DFT results

When MnFe3PtCo (Pmm2) (using the MnFe3PtPd cell parameters) is calculated with TM, the calculated energy gap is 0.00 eV.
We ran r²SCAN+rVV10 on Ni3In (P63/mmc) (at 8 GPa) and found that its net magnetic moment μ is 0.21 μ_B/atom.
When Na3LuCl6 (R-3) is calculated with DFT-LDA, the electron effective mass is 0.39 m_e.
We ran r²SCAN on Ba2CoAuN (P4/mmm) and found that its formation enthalpy is -0.60 eV atom⁻¹.
We ran GGA-PBEsol on NaHgS (C2/m) and found that its total (electronic + ionic) dielectric constant is 10.7.
We ran MACE-MPA-0 (machine-learned potential) on Sc2BC2 (I4/mmm) ((001) biaxial strain, ε = +0.75%) and found that its volume per atom is 11.8 Å^3/atom.
When W2CrTe4Se2 (P3m1) (spins ferromagnetic) is calculated with r²SCAN+rVV10, the average DOS within approximately ±0.4 eV of the Fermi level is 0.367 states/eV per atom, the near-EF spin polarization is 38.38 % and the highest spin moment of any atom is 2.839 μB.
When Al6Si5 (R-3c) (+2% strain along [0001], no Poisson relaxation) is calculated with DFT-LDA, the hole eff. mass (directional harmonic avg.) is 0.336 m_e, the strain energy per atom is 3.935 meV atom⁻¹ and the σ_uniaxial (tensile > 0) is 3.336 GPa.
We ran PET-MAD-S 1.6 (machine-learned potential) on Lu3C2 (P-3m1) and found that its Hill shear modulus is 44.92 GPa, its polycrystalline Young's modulus (Hill) is 111.2 GPa, its C11 is 169.7 GPa, its C12 is 40.85 GPa, its C13 is 47.65 GPa and its C33 is 73.10 GPa.
When LiNbIrAl (F-43m) is calculated with TASK, the calculated energy gap is 0.37 eV.
We ran HSE on MgGaAlSe2STe (P1) and found that its volume per atom is 26.4 Å^3/atom.
When Ni2AgSb (P4/mmm) is calculated with HSE (remark: without LO-TO splitting), the top zone-centre optical mode is 215 cm⁻¹.